Simulation summary

At the DFT-LDA level, monoclinic indium monosulfide (C2/m) ((010) plane strained biaxially by +3%, remaining dimensions unchanged) shows an energy relative to the unstrained cell of 14.99 meV/atom and a mean in-plane stress, positive in tension of 3.343 GPa.

At the GGA-PBE level, monoclinic cadmium tetraphosphide (P2₁/c) ([001] axis strained uniaxially by +0.75%) (remark: doubtful: it includes the strain energy of another functional's geometry) shows an energy relative to the unstrained cell of -0.919 meV/atom.

At the MACE-MPA-0 (machine-learned potential) level, Ti₂AlC MAX phase shows a volume of 14 Å³/atom.

According to PET-OMAD-S (machine-learned potential), trigonal HfTiVN₃ (P3m1) has a lowest optical phonon at the zone centre (negative if imaginary) of 129.2 cm⁻¹.